## CuAu-ordered Ga2SbAs (P-4m2), O on As's site
r2SCAN+rVV10 with HSE06 band edges results
remark: further charges may be stable
trap level Et − Ev (1+/1-): 0.18 eV
trap depth Ec − Et (1+/1-): 0.48 eV

## aragonite CaCO3, O self-interstitial
r2SCAN with HSE06 band edges results
trap level Et − Ev (1+/0): 0.89 eV
trap depth Ec − Et (1+/0): 5.33 eV
trap level Et − Ev (0/2-): 3.14 eV
trap depth Ec − Et (0/2-): 3.08 eV

## B8 MgTe, Mg vacancy
DFT-HSE06 results
trap level Et − Ev (2+/2-): 0.21 eV
trap depth Ec − Et (2+/2-): 1.30 eV

## diamond cubic Si (Fd-3m), Au on Si's site next to N on Si's site
DFT-HSE06 results
trap level Et − Ev (1+/0): 0.18 eV
trap depth Ec − Et (1+/0): 0.96 eV
trap level Et − Ev (0/1-): 0.75 eV
trap depth Ec − Et (0/1-): 0.40 eV

## TiGe2O6 (C2/c), Al on the Ti site
DD-RSH-CAM results
trap level Et − Ev (1+/0): 2.24 eV
trap depth Ec − Et (1+/0): 4.90 eV
trap level Et − Ev (0/1-): 2.69 eV
trap depth Ec − Et (0/1-): 4.45 eV

## LiAg2PS4 (I-42m), interstitial H
r2SCAN with HSE06 band edges results
trap level Et − Ev (1+/1-): 1.36 eV
trap depth Ec − Et (1+/1-): 1.40 eV

## baddeleyite-type HfO2, pair made of Sr on the Hf site and Zr on the Hf site
PBE0 results
trap level Et − Ev (0/1-): 1.20 eV
trap level Et − Ev (1-/2-): 1.47 eV

## Ag2GeTeS2 (Imm2), Sb on the Ge site
r2SCAN+rVV10 with HSE06 band edges results
trap level Et − Ev (1+/0): 0.56 eV
trap depth Ec − Et (1+/0): 0.43 eV
trap level Et − Ev (0/1-): 0.83 eV
trap depth Ec − Et (0/1-): 0.16 eV

## TiSi2O6 (C2/c), Ti self-interstitial
r2SCAN with HSE06 band edges results
remark: further charges may be stable
trap level Et − Ev (4+/3+): 1.31 eV
trap depth Ec − Et (4+/3+): 3.90 eV
trap level Et − Ev (3+/2+): 3.03 eV
trap depth Ec − Et (3+/2+): 2.18 eV
trap level Et − Ev (2+/1+): 3.62 eV
trap depth Ec − Et (2+/1+): 1.60 eV

## MgZn2O3 (Imm2), Al on the Mg site
r2SCAN with HSE06 band edges results
trap level Et − Ev (1+/0): 3.14 eV
trap depth Ec − Et (1+/0): 0.06 eV

## cubic Ca2Ge, Ge vacancy
DD-RSH-CAM results
remark: further charges may be stable
trap level Et − Ev (2+/1+): 1.00 eV
trap depth Ec − Et (2+/1+): 0.10 eV
trap level Et − Ev (1+/0): 1.08 eV
trap depth Ec − Et (1+/0): 0.02 eV

## BaY2Te4 (Pnma), Te vacancy, site 4c at 0.37 0.25 0.53
DD-RSH-CAM results
remark: further charges may be stable
trap level Et − Ev (2+/1+): 1.48 eV
trap depth Ec − Et (2+/1+): 0.11 eV
trap level Et − Ev (1+/0): 1.56 eV
trap depth Ec − Et (1+/0): 0.03 eV